First-principles data

| Compound | Space group | Method | Result |
|---|---|---|---|
| BaTmPuO<sub>6</sub> | P-31c | r2SCAN shifted to the HSE06 gap | ordinary-ray index of refraction at a wavelength of 589 nm 2.17; refractive index n<sub>c</sub> at 589 nm 2.02 |
| ICl | P21/c | r2SCAN+rVV10 shifted to the HSE06 gap | RI at 589 nm (along b) 2.19; refractive index at 589 nm in a direction 15° from the a axis 2.51; principal refractive index at 589 nm (axis inclined 12° to c) 2.96 |
| KBiMgI<sub>6</sub> | P312 | r2SCAN+rVV10 shifted to the HSE06 gap | ordinary-ray index of refraction at a wavelength of 589 nm 2.37; refractive index n<sub>c</sub> at 589 nm 2.28 |
| CsTlVS<sub>3</sub> | P-1 | r2SCAN+rVV10 shifted to the HSE06 gap | refractive index at 589 nm in a direction 5° from the a axis 2.31; refractive index at 589 nm for light polarized at 41° to b 2.43; principal refractive index at 589 nm (axis inclined 26° to c) 2.96 |
| NiP3O9 | Pccn | r2SCAN+U shifted to the HSE06 gap | index of refraction for a-polarized light (589 nm) 2.29; RI at 589 nm (along b) 2.75; refractive index n<sub>c</sub> at 589 nm 2.67 |
| NaVO<sub>2</sub> | C2/m | r2SCAN+U shifted to the HSE06 gap | principal refractive index at 589 nm (axis inclined 6° to c) 1.86; n(589 nm) nearly ⊥ bc 2.03; RI at 589 nm (along b) 2.39 |
| KLiTiN<sub>2</sub> | C2/m | r2SCAN shifted to the HSE06 gap | index of refraction for a-polarized light (589 nm) 2.16; index of refraction at 589 nm for light polarized perpendicular to the ab-plane 2.33; RI at 589 nm (along b) 2.43 |
| C6H10FNO4 | P-1 | r2SCAN+rVV10 shifted to the HSE06 gap | principal refractive index at 589 nm (axis inclined 54° to c) 1.53; principal refractive index at 589 nm (axis inclined 37° to c) 1.56; refractive index at 589 nm in a direction 19° from the a axis 1.67 |
| Ba<sub>2</sub>Pt<sub>3</sub>O<sub>8</sub> | C2/m | r2SCAN shifted to the HSE06 gap | n(589 nm) nearly ⊥ bc 2.18; RI at 589 nm (along b) 2.41; principal refractive index at 589 nm (axis inclined 5° to c) 2.42 |
| Ba<sub>2</sub>ScInTe<sub>5</sub> | Cmc2<sub>1</sub> | r2SCAN+rVV10 shifted to the HSE06 gap | index of refraction for a-polarized light (589 nm) 3.60; RI at 589 nm (along b) 3.14; refractive index n<sub>c</sub> at 589 nm 3.41 |
| MnSnSbO<sub>6</sub> | C2/c | r2SCAN+U shifted to the HSE06 gap | principal refractive index at 589 nm (axis inclined 35° to c) 2.27; RI at 589 nm (along b) 2.28; refractive index at 589 nm in a direction 34° from the a axis 2.32 |
| Hg<sub>5</sub>I<sub>2</sub> | C2/m | r2SCAN+rVV10 shifted to the HSE06 gap | refractive index n for 589 nm light polarised almost normal to the a–b plane 3.67; RI at 589 nm (along b) 3.79; refractive index at 589 nm in a direction 3° from the a axis 5.08 |
| BiMnIn<sub>2</sub>S<sub>6</sub> | P2<sub>1</sub>/m | r2SCAN+rVV10 shifted to the HSE06 gap | refractive index at 589 nm in a direction 20° from the a axis 2.83; principal refractive index at 589 nm (axis inclined 38° to c) 2.96; refractive index at 589 nm for light polarized at 18° to b 3.14 |
| C<sub>6</sub>H<sub>18</sub>Cl<sub>2</sub>N<sub>2</sub>O<sub>2</sub> | P-1 | r2SCAN+rVV10 shifted to the HSE06 gap | refractive index n for 589 nm light polarised almost normal to the a–b plane 1.61; refractive index at 589 nm in a direction 44° from the a axis 1.63; refractive index at 589 nm for light polarized at 37° to b 1.63 |
| CeOsP<sub>2</sub> | R-3m | r2SCAN shifted to the HSE06 gap | ordinary-ray index of refraction at a wavelength of 589 nm 4.63; refractive index n<sub>c</sub> at 589 nm 4.15 |
| KNpO<sub>4</sub> | P2<sub>1</sub>/c | r2SCAN shifted to the HSE06 gap | refractive index at 589 nm in a direction 22° from the a axis 1.96; RI at 589 nm (along b) 2.03; principal refractive index at 589 nm (axis inclined 33° to c) 2.11 |
| Tl<sub>3</sub>Nd<sub>2</sub>TbTe<sub>6</sub> | C2/m | r2SCAN+rVV10 shifted to the HSE06 gap | RI at 589 nm (along b) 3.55; refractive index at 589 nm in a direction 4° from the a axis 3.55; refractive index n for 589 nm light polarised almost normal to the a–b plane 3.58 |
| Ca<sub>2</sub>MnPaO<sub>6</sub> | P2<sub>1</sub>/c | r2SCAN+U shifted to the HSE06 gap | principal refractive index at 589 nm (axis inclined 54° to c) 1.99; RI at 589 nm (along b) 2.08; refractive index at 589 nm in a direction 24° from the a axis 2.10 |
| Ba<sub>2</sub>Co(BO<sub>3</sub>)<sub>2</sub> | C2/m | r2SCAN+U shifted to the HSE06 gap | index of refraction for a-polarized light (589 nm) 1.78; refractive index at 589 nm for light polarized at 14° to b 1.82; principal refractive index at 589 nm (axis inclined 31° to c) 1.82 |
| Sr<sub>2</sub>ZnNpS<sub>5</sub> | Cmc2<sub>1</sub> | r2SCAN shifted to the HSE06 gap | index of refraction for a-polarized light (589 nm) 2.48; RI at 589 nm (along b) 2.43; refractive index n<sub>c</sub> at 589 nm 2.35 |
| MgCo2Mn2O8 | Imm2 | r2SCAN+U shifted to the HSE06 gap | index of refraction for a-polarized light (589 nm) 2.39; RI at 589 nm (along b) 2.45; refractive index n<sub>c</sub> at 589 nm 2.45 |
| CsKTeO<sub>3</sub> | P-3m1 | r2SCAN shifted to the HSE06 gap | ordinary-ray index of refraction at a wavelength of 589 nm 1.81; refractive index n<sub>c</sub> at 589 nm 1.71 |
| C<sub>12</sub>H<sub>24</sub>Br<sub>2</sub>CaN<sub>6</sub>O<sub>7</sub> | C2 | r2SCAN+rVV10 shifted to the HSE06 gap | principal refractive index at 589 nm (axis inclined 56° to c) 1.59; RI at 589 nm (along b) 1.70; refractive index at 589 nm in a direction 30° from the a axis 1.72 |
| Sr<sub>2</sub>GeO<sub>4</sub> | Pna2<sub>1</sub> | r2SCAN shifted to the HSE06 gap | index of refraction for a-polarized light (589 nm) 1.80; RI at 589 nm (along b) 1.78; refractive index n<sub>c</sub> at 589 nm 1.79 |
| Li<sub>4</sub>TlSbO<sub>6</sub> | C2/m | r2SCAN shifted to the HSE06 gap | RI at 589 nm (along b) 1.97; principal refractive index at 589 nm (axis inclined 31° to c) 2.00; refractive index at 589 nm in a direction 48° from the a axis 2.05 |
| Na2Sc2VO6 | C2/m | r2SCAN+U shifted to the HSE06 gap | principal refractive index at 589 nm (axis inclined 27° to c) 1.81; RI at 589 nm (along b) 1.98; refractive index at 589 nm in a direction 10° from the a axis 2.05 |
| InHfF5 | Immm | r2SCAN+rVV10 shifted to the HSE06 gap | index of refraction for a-polarized light (589 nm) 1.72; RI at 589 nm (along b) 1.78; refractive index n<sub>c</sub> at 589 nm 1.72 |
| SrAl<sub>2</sub>H<sub>8</sub> | C2/m | r2SCAN shifted to the HSE06 gap | refractive index n for 589 nm light polarised almost normal to the a–b plane 1.82; refractive index at 589 nm in a direction 8° from the a axis 1.84; RI at 589 nm (along b) 1.85 |
| Cs<sub>2</sub>MgPu<sub>2</sub>S<sub>6</sub> | C2/m | r2SCAN+rVV10 shifted to the HSE06 gap | index of refraction at 589 nm for light polarized perpendicular to the ab-plane 2.18; RI at 589 nm (along b) 2.55; index of refraction for a-polarized light (589 nm) 3.13 |
| CsLaTeBr<sub>2</sub> | Cmcm | r2SCAN shifted to the HSE06 gap+SOC | index of refraction for a-polarized light (589 nm) 2.23; RI at 589 nm (along b) 2.03; refractive index n<sub>c</sub> at 589 nm 2.26 |
| trigonal AgRbSeCl6 | P312 | r2SCAN+rVV10 shifted to the HSE06 gap | ordinary-ray index of refraction at a wavelength of 589 nm 2.12; refractive index n<sub>c</sub> at 589 nm 2.02 |
| Ta<sub>2</sub>NiRuSn<sub>2</sub> | I-42d | r2SCAN shifted to the HSE06 gap | ordinary-ray index of refraction at a wavelength of 589 nm 6.67; refractive index n<sub>c</sub> at 589 nm 6.56 |